Simulation summary

- low-density amorphous InGaZnO₄ (4.75 g/cm³), Ga atom (bonded to 4 O; 3.19 Å from the defect) at interstitial H (charge -1; as H on metal; nearest metals In at 1.9 Å, In at 1.9 Å, Ga at 3.2 Å, Ga at 3.2 Å and Zn at 3.3 Å): r2SCAN (remark: not checked against measurements; a learned potential made the glass; usually not the lowest form at this charge; includes a lasting rearrangement of the glass; without the cell's charged background, about 0.2 eV higher per unit of positive charge; with the core hole its sign may differ) initial-state Ga 1s binding-energy shift (relative to its element's mean in the defect-free film) -0.03 eV, initial-state Ga 1s binding-energy shift (relative to the same atom without the defect) 0.04 eV